## Ta<sub>5</sub>Tc<sub>4</sub>Os [P4/mmm, No. 123]
r²SCAN results
reflectivity (450 nm): 58 %
reflectivity (550 nm): 61 %
reflectivity (633 nm): 58 %
reflectivity (650 nm): 57 %

## AgBiTeO<sub>6</sub> [P-31c, No. 163]
r²SCAN results
reflectivity (450 nm): 15 %
reflectivity (550 nm): 12 %
reflectivity (633 nm): 10 %
reflectivity (650 nm): 11 %

## Y<sub>3</sub>AgAu<sub>2</sub>In<sub>3</sub> [P-62m, No. 189]
r²SCAN results
reflectivity (450 nm): 48 %
reflectivity (550 nm): 53 %
reflectivity (633 nm): 60 %
reflectivity (650 nm): 59 %

## Mg<sub>2</sub>Pd<sub>3</sub>Ag [P-3m1, No. 164]
r²SCAN results
reflectivity (450 nm): 55 %
reflectivity (550 nm): 59 %
reflectivity (633 nm): 61 %
reflectivity (650 nm): 62 %

## SrMgAl [Pnma]
r²SCAN results
reflectivity (450 nm): 58 %
reflectivity (550 nm): 58 %
reflectivity (633 nm): 65 %
reflectivity (650 nm): 65 %

## LiPt<sub>2</sub>CdGa<sub>2</sub> [P-3m1, No. 164]
r²SCAN results
reflectivity (450 nm): 60 %
reflectivity (550 nm): 76 %
reflectivity (633 nm): 77 %
reflectivity (650 nm): 78 %

## LaPS [Pnma, No. 62]
r²SCAN results
reflectivity (450 nm): 33 %
reflectivity (550 nm): 31 %
reflectivity (633 nm): 31 %
reflectivity (650 nm): 31 %

## LaPd<sub>4</sub>CuZn<sub>2</sub> [R-3m, No. 166]
r²SCAN results
reflectivity (450 nm): 50 %
reflectivity (550 nm): 59 %
reflectivity (633 nm): 62 %
reflectivity (650 nm): 63 %

## HfZrGa<sub>2</sub> [Amm2, No. 38]
r²SCAN results
reflectivity (450 nm): 40 %
reflectivity (550 nm): 43 %
reflectivity (633 nm): 47 %
reflectivity (650 nm): 46 %

## ZrZn<sub>8</sub> [I4/mmm, No. 139]
r²SCAN results
reflectivity (450 nm): 62 %
reflectivity (550 nm): 61 %
reflectivity (633 nm): 62 %
reflectivity (650 nm): 63 %

## CuNi2Te4 [Fd-3m]
r²SCAN results
reflectivity (450 nm): 50 %
reflectivity (550 nm): 53 %
reflectivity (633 nm): 50 %
reflectivity (650 nm): 50 %

## YZr2Si2 [P4/mbm]
r²SCAN results
reflectivity (450 nm): 44 %
reflectivity (550 nm): 47 %
reflectivity (633 nm): 50 %
reflectivity (650 nm): 50 %

## Ag5Zn4Al [P4/mmm]
r²SCAN results
reflectivity (450 nm): 65 %
reflectivity (550 nm): 62 %
reflectivity (633 nm): 59 %
reflectivity (650 nm): 60 %

## MnAl2 [Cmcm]
r²SCAN results
reflectivity (450 nm): 56 %
reflectivity (550 nm): 55 %
reflectivity (633 nm): 60 %
reflectivity (650 nm): 60 %

## LaNi<sub>2</sub>Ga [Pmma, No. 51]
r²SCAN results
reflectivity (450 nm): 51 %
reflectivity (550 nm): 53 %
reflectivity (633 nm): 54 %
reflectivity (650 nm): 55 %

## Y<sub>3</sub>AsS<sub>2</sub> [Immm, No. 71]
r²SCAN results
reflectivity (450 nm): 16 %
reflectivity (550 nm): 7 %
reflectivity (633 nm): 53 %
reflectivity (650 nm): 62 %

## Zr<sub>4</sub>NiSi<sub>4</sub> [C2/m, No. 12]
r²SCAN results
reflectivity (450 nm): 47 %
reflectivity (550 nm): 49 %
reflectivity (633 nm): 50 %
reflectivity (650 nm): 50 %

## Pd<sub>2</sub>ZnAl<sub>6</sub> [C2/m, No. 12]
r²SCAN results
reflectivity (450 nm): 64 %
reflectivity (550 nm): 73 %
reflectivity (633 nm): 76 %
reflectivity (650 nm): 76 %

## AgAu<sub>4</sub>Zn [C2/m, No. 12]
r²SCAN results
reflectivity (450 nm): 43 %
reflectivity (550 nm): 82 %
reflectivity (633 nm): 89 %
reflectivity (650 nm): 90 %

## ScHfAu [C2/m]
r²SCAN results
reflectivity (450 nm): 49 %
reflectivity (550 nm): 51 %
reflectivity (633 nm): 54 %
reflectivity (650 nm): 54 %

## TaVRu [I4mm, No. 107]
r²SCAN results
reflectivity (450 nm): 60 %
reflectivity (550 nm): 59 %
reflectivity (633 nm): 57 %
reflectivity (650 nm): 56 %

## LaMg<sub>4</sub>Ge<sub>2</sub> [P4<sub>2</sub>/mnm, No. 136]
r²SCAN results
reflectivity (450 nm): 54 %
reflectivity (550 nm): 57 %
reflectivity (633 nm): 56 %
reflectivity (650 nm): 57 %

## Sc<sub>2</sub>PtZn<sub>3</sub> [Fmmm, No. 69]
r²SCAN results
reflectivity (450 nm): 47 %
reflectivity (550 nm): 50 %
reflectivity (633 nm): 60 %
reflectivity (650 nm): 61 %

## La2AuSb4 [P-4m2]
r2SCAN+rVV10 results
reflectivity (450 nm): 42 %
reflectivity (550 nm): 41 %
reflectivity (633 nm): 41 %
reflectivity (650 nm): 43 %